crystal; space group; theory; valence-band spin-splitting energy [meV]; coefficient α of the SOC-induced valence-band spin splitting [eV Å]; energy separation of the spin-split conduction bands [meV]; spin-splitting parameter α of the conduction band [eV Å]
Na4ThSe4; C2/m, #12; r2SCAN+SOC; 0.00; 0.00; 0.00; 0.00
Cs3KCr2O8; P-3m1, #164; r2SCAN+SOC; 0.00; 0.00; 0.00; 0.00
Rb2Na4P6O18·6H2O; P-1; r2SCAN+SOC; 0.00; 0.00; 0.00; 0.00
Rb8As2Se; Immm; r2SCAN+SOC; 0.00; 0.00; 0.00; 0.00